transition-state theory on optB88-vdW//r²SCAN+rVV10 gives the reaction HfCl4 → HfCl3* + Cl* at a full inhibitor layer of isopropanol (bound by iPrOH → C3H7O* + ½ H2; 4.0 per nm²), less one molecule per cell, on clean W(110) surface (supercell area 1.48 nm², p$_{gas}$ = 10 Pa) (remark: not checked against measurements; an unconfirmed saddle; with estimated vibrations) a log10 of the reverse rate constant in s⁻¹ at 250 °C of 12.3 and a log10 of the reaction probability at 250 °C of 0.0.

DFT (PBEsol) gives the band of the Al-O stretch of O bonded to Al and Mo (mixed with the Mo-O stretch of O bonded to Al and Mo; motion of the slab's own bonds; one mode per cell) at the reacting site after the step MoO2Cl2 → MoO2Cl* + Cl* on bare AlN(10-10) (cell area 0.9 nm²) (remark: the product may have lower forms) a mean length of the bonds involved in the stretch of 1.769 Å.

PBE0-D3(BJ) predicts that the gas-phase reaction SnH3Ph → SnH2 + C6H6 has a magnitude of the imaginary frequency at the transition state of 1206 1/cm, a TS Sn-H bond distance (cleaving bond) of 1.732 Å, a TS Sn-C bond distance (cleaving bond) of 2.347 Å and a length of the incipient C-H bond at the first-order saddle point of 1.635 Å.

r²SCAN+rVV10 predicts that m-phase Hf$_{0.5}$Zr$_{0.5}$O$_{2}$ with P21/c symmetry (in-plane lattice fixed to the polar phase's (011) plane at +2% biaxial strain, most stable orientation of this phase, one Hf$_{16}$Zr$_{16}$O$_{64}$ special quasirandom structure) (remark: not checked against measurements) has a theoretical E$_{g}$ of 4.55 eV.

DFT (PBEsol) predicts that diffusion of the Si vacancy along the coincidence interface of C54 TiSi2(001) with bcc Ta(110) (matched at 6:15 surface cells, rotated by 10.7°, Ta strained by 1.6% and 0.2%, with a the shortest axis and c the longest) (remark: the same calculation in r2SCAN missed its lab check; an idealized interface) has a migration energy barrier in the [110] direction of 1.92 eV, a migration activation energy in-plane, at right angles to [110] of 1.92 eV, a migration barrier along the easiest direction, referenced to bulk of 1.44 eV and a migration barrier in the easiest direction minus the bulk's, plus the segregation energy of -0.63 eV.

r²SCAN+rVV10//rev-vdW-DF2 gives the splitting of C$_{2}$H$_{5}$* into CH$_{3}$* and CH$_{2}$* on the Mo$_{3}$Si(110) surface with silicon as the outermost layer (remark: not checked against measurements) a ΔE$_{rxn}$ (species adsorbed separately) of 0.31 eV.

PW6B95-D3(BJ)//ωB97X-D3(BJ) predicts that the gas-phase silylation MoCp(CO)2(NO) + SiH4 → Mo(SiH3)(CO)2(NO) + CpH (remark: not checked against measurements) has a ΔH of reaction at 298 K of 265.4 kJ/mol.

r²SCAN+rVV10 gives the 180° domain wall on (10-10) in wurtzite SiC (the zigzag inversion boundary IDB*, at +4% biaxial strain across the polar axis) a mean Si bond length inside a domain of 1.932 Å, a mean Si bond length at the domain wall of 1.926 Å and a Si mean bond length (moving domain wall, transition state) of 1.916 Å.

r²SCAN+rVV10 predicts that the reaction Mo(CO)6 → Mo(CO)6* (between the inhibitors) at a full inhibitor layer of (dimethylamino)trimethylsilane (bound by SiMe3(NMe2) → SiC5H14N* + ½ H2; 2.0 per nm²) on clean Mo(110) surface (1.54 nm² supercell) (remark: not checked against measurements; its electronic state is in doubt; the inhibitors move aside, over an unknown barrier; the top may be a constrained point on the way into the layer) has an energy barrier with respect to the adsorbed state of 0.61 eV.

LC-ωPBE-D3(BJ)/SMD//B3LYP-D4 gives the oxidative reaction between the HO$_{2}$⁻ ion and the Si–H bond of SiH(GeH$_{3}$)$_{2}$–H (model cluster for SiGe) in aqueous medium (with 3 extra water molecules treated explicitly, 1 mol L⁻¹ etchant, oxidation via a multistep mechanism) (remark: this method missed its lab check) a maximum Gibbs energy rise from the reactants or any minimum to a later transition state at 25 °C of 113.3 kJ/mol and a log10 of the Eyring rate constant per bond (s⁻¹) at 25 °C and 1 M etchant of -7.1.

harmonic transition-state theory on optB88-vdW//rev-vdW-DF2 gives the reaction Si(CH3)(OCH(CH2N(CH3)2)(CH3))* → SiOCH(CH2N(CH3)2)(CH3)* + CH3* on Ni(111) (remark: the same calculation in rev-vdW-DF2 missed its lab check on barriers) a lg(k$_{fwd}$/s⁻¹) at 200 °C of 1.7, a lg(k$_{fwd}$/s⁻¹) at 300 °C of 3.6, a lg(k$_{fwd}$/s⁻¹) at 400 °C of 5.0 and a log₁₀(k_−1/s⁻¹), reverse step, per site with θ = 1 for each reacting adsorbate, T = 300 °C of 7.0.

r²SCAN+rVV10//rev-vdW-DF2 gives the splitting of surface-bound SiI$_{2}$CH$_{2}$CHCH$_{2}$ into surface-bound SiICH$_{2}$CHCH$_{2}$ and one iodine adatom on the nickel/silicon-terminated (010) face of NiSi (b the shortest axis, c the longest) (remark: not checked against measurements) a ΔE$_{rxn}$ (species adsorbed separately) of -0.32 eV.